Co2GeS4 (Fd-3m) by r2SCAN => ε_2 at 0.5 eV excluding the intraband (Drude) term 38, ε_2 at 0.75 eV excluding the intraband (Drude) term 19, ε_2 at 1 eV excluding the intraband (Drude) term 11, ε_2 at 1.25 eV excluding the intraband (Drude) term 9.6, ε_2 at 1.5 eV excluding the intraband (Drude) term 9.4, ε_2 at 2 eV excluding the intraband (Drude) term 12
Sr2Zn3 (No. 63) by r2SCAN => ε_2 at 3 eV excluding the intraband (Drude) term 3.2, ε_2 at 5 eV excluding the intraband (Drude) term 2.8